r²SCAN on HSE06 geometries run on 4H-carborundum in No. 186, sulfur–titanium complex (S_C–Ti_Si), 4H polytype, charge 0, spin 1, on the quasi-cubic site of C and the quasi-cubic site of Si, about C3v symmetry, nucleus: C with 4 Si at 1.86 to 1.89 Å, 5.31 Å from the atom with the most spin, mean of 3 alike finished: net spin on the atom (in its Voronoi cell) = 0.009 electrons
DFT (r2SCAN) run on orthorhombic titanium disilicide in No. 70, migration of the iodine interstitial, stable configuration: substitutional I plus the Si it ejects, evaluated at the highest-energy saddle for three-dimensional diffusion, 4 Si and 5 Ti around I, host Si shifted out of lattice positions (remark: rough, from a coarse k-mesh) finished: relaxation volume = 37.1 Å³
r²SCAN+rVV10//rev-vdW-DF2 run on *Al(N(CH₃)₂)3 + *RuCl₄ → *Al(N(CH₃)₂)3Cl + *RuCl₃ step over the Al–Ru-terminated RuAl (110) facet (remark: this method puts whole depositions too far uphill; the slab's lower magnetic state isn't used) finished: reaction energy (each species adsorbed separately) = 0.64 eV
r²SCAN+rVV10//rev-vdW-DF2 run on CHCHCCO adsorbed on Ir(100) (remark: the same calculation in rev-vdW-DF2 missed its lab check) finished: formation energy (against CH4(g), H2O(g) and H2(g)) = 4.15 eV
B2GP-PLYP-D3(BJ)//ωB97X-D3(BJ) run on gaseous CoCp(NCMe), name: (acetonitrile)(cyclopentadienyl)cobalt (remark: not checked against measurements; a ground state's spin is unsure; spin-contaminated) finished: vertical ionization energy = 6.81 eV, adiabatic ionization energy (the cation is rearranged) = 5.53 eV, vertical electron affinity = 0.62 eV
ωB97M-V//ωB97X-D3(BJ) run on the gas-phase dissociative ionization e⁻ + MgCp2(NH3) → MgCp2⁺ + NH3 + 2 e⁻ (remark: not checked against measurements) finished: thermochemical threshold energy at 0 K = 8.36 eV
PBEsol ΔSCF on r²SCAN+rVV10 geometries run on amorphous InGaZnO4 with 6.9 OH per nm², C atom (bonded to 3 H and C; one of 4 alike) of intact adsorbed SiH2(NEt2)2, coverage 0.43 per nm² (remark: its lab check passed, but had no case like this; one small patch, and a learned potential made the glass; the surface is metastable, as it has a lower form; at best metastable, as a reacted form is lower; a bond of the surface opens) finished: core-level C 1s binding energy (from the vacuum level of the adsorbate-free surface, calibrated to one measured line) = 289.47 eV
DFT (PBEsol) run on rutile TiO₂ codoped with 1 P_Ti and 1 N_O per 16 f.u., lowest-energy config. found, zero-stress cell, s.g. Cm, ideal-rutile axes a ≤ b, monodomain, const. strain, 0 K (remark: the same calculation in r2SCAN+rVV10 missed its lab check; the rutile cell is partly reconstructed; the rutile cell can't hold a distortion that may lower it; the cell is polar, so this may be a frozen ferroelectric's response; undoped rutile TiO2 comes out much too soft) finished: lowest principal static permittivity = 62.6, middle principal static permittivity = 91.1, highest principal static permittivity = 199